First-principles data

## Ta5NbN6 (No. 189)
HSE06 results
density of states within about 0.4 eV of the Fermi energy: 0.124 states/eV per atom
excess enthalpy over a mechanical mixture of P63/mmc NbN and P63/mmc TaN: -3.525 meV atom⁻¹